DFT results

non-crystalline In-Ga oxide of metal composition In:Ga = 1:2, Ga atom (bonded to 4 O at 1.80 to 1.92 Å), undefected host, quenched structure no. 4 / HSE06 on r2SCAN geometries (remark: such values missed their lab check; a learned potential made the glass) / C_Q(⁷¹Ga): -32.2 MHz
non-crystalline Ga-Zn oxide of metal composition Ga:Zn = 2:1, Ga atom (bonded to 4 O; 3.93 Å from the defect) at an O vacancy holding one H (charge +1; as H on metal; the missing O was bonded to 2 Ga and 2 Zn; nearest metals Zn at 1.9 Å, Ga at 1.9 Å, Zn at 2.4 Å, Ga at 2.4 Å and Zn at 3.4 Å) / r2SCAN (remark: such values missed their lab check; a learned potential made the glass; the sign means little, as η is near 1) / C_Q(⁷¹Ga): 13.5 MHz / EFG tensor asymmetry: 0.92